Calculations on a Ga atom (bonded to 4 O; 3.27 Å from the defect) at an O vacancy holding two H (charge 0; as two H on metals; the missing O was bonded to 1 In, 1 Ga and 1 Zn; nearest metals Ga at 1.8 Å, Zn at 2.2 Å, In at 2.3 Å, Zn at 2.8 Å and Ga at 3.6 Å) in non-crystalline InGaZnO₄ with r²SCAN (remark: such values missed their lab check; a learned potential made the glass; includes a lasting rearrangement of the glass) yield a gallium-71 quadrupolar coupling C_Q of -5.6 MHz and a quadrupolar asymmetry parameter ηQ of 0.62.